DFT results

crystal & space group & case & functional & remark & result \\
\hline
tetragonal F$_5$K$_2$Mo & P4/mmm, no. 123 & - & TASK & not the ground state & largest spin moment on one atom 2.676 μB \\
Na2SnCd2Te4 & C2/m & - & GGA-PBEsol & - & energy of formation -0.48 eV per atom \\
TiVSi & P4/nmm & -1% uniaxial strain along [100] & r²SCAN & - & lowest optical phonon at the zone centre (negative if imaginary) 166.9 cm⁻¹ \\
orthorhombic FH$_3$K$_2$Mg & Immm, no. 71 & at 1.5 GPa & r²SCAN+D4 & - & static permittivity 6.3 \\
rhombohedral PtRh$_3$Sr$_2$ & R$\bar{3}$m, no. 166 & - & rev-vdW-DF2 & - & volume 19.1 Å³ per atom \\
triclinic CsS$_3$Si & P$\bar{1}$, no. 2 & -0.75% uniaxial strain along [100] & optB88-vdW & - & volume 28.1 Å³ per atom \\
In2SnSe4 & C2/m & - & GGA-PBEsol & - & bulk modulus 43 GPa \\
trigonal B$_6$NP$_5$ & P3m1, no. 156 & - & sX-LDA & - & theoretical band gap 1.36 eV \\
tetragonal Al$_4$Pb & I4/m, no. 87 & - & LDA & - & lowest optical phonon at the zone centre (negative if imaginary) 91.28 cm⁻¹ \\
Zr2ZnAl3 & P63/mmc & - & r²SCAN & - & energy of formation -0.57 eV per atom \\
trigonal ordered Hf$_{0.25}$Zr$_{0.75}$Se$_{1.5}$Te$_{0.5}$ & P3m1, no. 156 & -1.5% biaxial strain in the (0001) plane & r²SCAN+D3(BJ) & - & volume 26.2 Å³ per atom \\
Ti3AlC & Pm-3m & +2.25% uniaxial strain along [110] & HSEsol & - & lowest optical phonon at the zone centre (negative if imaginary) 214.2 cm⁻¹ \\